formula, case, theory, remark, ¹⁷O C_Q [MHz], EFG asymmetry parameter η
reduced-density amorphous InGaZnO₄ (ρ = 5.24 g cm⁻³), "O atom (bonded to 2 Ga and 2 Zn; 3.57 Å from the defect) at interstitial H (charge +1; as a hydroxyl; nearest metals Zn at 2.4 Å, Zn at 2.5 Å, In at 2.7 Å, Ga at 3.5 Å and In at 3.6 Å)", r2SCAN meta-GGA, such values missed their lab check; a learned potential made the glass, 2.03, 0.60